DFT results

Task: estimate the rev-vdW-DF2//r2SCAN+rVV10 result for the reaction MoO2Cl2 → MoOCl2(H)* + O* (in which the surface's Si-Si bond parts, with what it took from the surface in brackets) on silicon (100)-(2×1) surface in which every dimer carries one OH group and one hydrogen atom (OH always on the same side of the row) (1.18 nm² of surface per supercell) (remark: r2SCAN+rVV10 missed its lab check on barriers).
Answer: ETS − EIS, with the adsorbed state as initial state (IS) 1.22 eV and TS energy relative to separated reactants 0.39 eV

Task: estimate the HSE06-D3(BJ)//r2SCAN+rVV10 result for the reaction O-H* + GaMe3 → O-GaMe2* + CH4 (GaMe3 = trimethylgallium) on amorphous SiO2 with 4.1 OH per nm² (1.45 nm² cell) (remark: r2SCAN+rVV10 missed its lab check on barriers; one patch of a glass that a learned potential made; the slab has a lower form).
Answer: ETS − EIS, with the adsorbed state as initial state (IS) 0.36 eV and TS energy relative to separated reactants -0.37 eV